| compound | space group | case | functional | lowest q = 0 optical phonon frequency ν$_{opt}$ (minus sign if imaginary) [cm⁻¹] |
|---|---|---|---|---|
| LaYS$_{3}$ (lanthanum yttrium sulfide) | P3m1, trigonal | - | LDA | 87.31 |
| RuS$_{2}$ (ruthenium sulfide) | Pnnm, orthorhombic | - | PBE | 157.2 |
| SnGe$_{2}$C | P3m1, trigonal | - | LDA | 42.37 |
| GeSi3 | P3m1 | -2% biaxial strain in the (10-10) plane | SevenNet-0 (machine-learned potential) | 109.3 |
| LiCrTe$_{2}$ (lithium chromium telluride) | P$\bar{3}$m1, trigonal | - | PET-OMat-S (machine-learned potential) | 115.3 |
| Al$_{2}$PSb | R3m, rhombohedral | at 1 GPa | RPBE | 75.21 |
| TaNbP$_{2}$ (tantalum niobium phosphide) | Imm2, orthorhombic | +2% biaxial strain in the (100) plane | PBEsol | 155.9 |
| In2GaSbAs2 | Imm2 | - | PET-OMat-S (machine-learned potential) | 52.31 |